First-principles data

Formula, Functional, Remark, Reaction energy for separately adsorbed reactants and products [eV]
scission of surface-bound SiH(CH3)3 into surface-bound SiH(CH3)2 and CH3 on Ru(0001), RPBE//rev-vdW-DF2, not checked against measurements, -1.18